Formula; Space group; System; Functional; Result
TiTaNbMo6; P312; -; DFT-PBEsol; "DOS within ~0.4 eV of EF 0.703 states/eV per atom; mixing energy relative to TiTa2Mo6 and TiNb2Mo6 in the P-31m structure 0.249 meV per atom"
(100)-oriented In3Sc2 surface; P4/m; 10.6 Å thick film; DFT (LDA); work function φ 4.0 eV